Ca5MgGe2O2 in Imm2; DFT-r2SCAN (remark: doubtful: the cell and its end members may not have kept one structure); alloy formation enthalpy from the Imma parent compounds Ca3GeO and Mg3GeO: 14.70 meV per atom